DFT results

the Si(001)/SiO$_{2}$ interface (model A) with Si hopping via O-Si⁴⁺-O around site 12 (θ(Si-O-Si) = 136°, 139°) was studied in hybrid DFT (HSE06), where its formation energy (reference: atom in c-Si) equals 2.80 eV.